Formula & Symmetry & System & Functional & Result \\
\hline
La3PAs2 & Immm & - & r2SCAN & a-axis length 4.350 Å; length of lattice vector b 6.156 Å; lattice parameter c 13.05 Å; theoretical density 5.677 g/cm³; average nearest-neighbor distance 3.062 Å; minimum interatomic distance 3.045 Å \\
orthorhombic KPO$_2$F$_2$ (potassium difluorophosphate) & No. 62 & Ge replacing P, 1/4 substitution & HSE06 & a-axis length 8.250 Å; length of lattice vector b 6.241 Å; lattice parameter c 8.060 Å; average bond length at the dopant site (4 nearest neighbors) 1.719 Å; change in average atomic volume 4.996 % \\
orthorhombic Ta$_2$O$_5$ (ditantalum pentoxide) & No. 59 & Al replacing Ta, doped with 12.5% aluminum & r2SCAN & a-axis length 3.821 Å; length of lattice vector b 12.84 Å; lattice parameter c 3.861 Å; average bond length at the dopant site (6 nearest neighbors) 1.906 Å; change in average atomic volume -2.039 % \\
tetragonal MgLa$_2$Zn$_4$Si$_3$ & No. 115 & - & r2SCAN & a-axis length 4.248 Å; lattice parameter c 10.65 Å \\
Hf5Co2Pt & Fmmm & - & r2SCAN & a-axis length 9.035 Å; length of lattice vector b 9.704 Å; lattice parameter c 13.11 Å \\
IrS2O8 & C2/m & F substituting for O (site 1 of 3), 1 in 24 & r2SCAN+D3(BJ) & a-axis length 9.534 Å; length of lattice vector b 6.759 Å; lattice parameter c 4.585 Å; average distance from the dopant atom to the nearest neighboring atom 1.707 Å; change in average atomic volume 1.322 % \\
stannite-type copper zinc tin selenide & - & Ti replacing Sn, 1/5 substitution & r2SCAN & a-axis length 5.675 Å; lattice parameter c 11.35 Å; average bond length at the dopant site (4 nearest neighbors) 2.433 Å; change in average atomic volume -1.079 % \\
triclinic CdZn$_5$S$_2$Se$_4$ & No. 1 & N replacing Se (site 2 of 4), 1/8 substitution & PBEsol & a-axis length 3.870 Å; length of lattice vector b 6.802 Å; lattice parameter c 10.33 Å; average bond length at the dopant site (4 nearest neighbors) 1.965 Å; change in average atomic volume -5.642 % \\